Calculated properties

LiMgZrAu (space group F-43m)
functional: PET-MAD-S 1.6 (machine-learned potential)
longitudinal speed of sound in a polycrystal: 4.352 km/s
transverse speed of sound in a polycrystal: 2.297 km/s
elastic Debye temperature: 291.4 K